## B2 PdAl, palladium-site sodium (Na(Pd)), on 1 of 16 sublattice sites
GGA-PBEsol results
substitution energy: 2.8 eV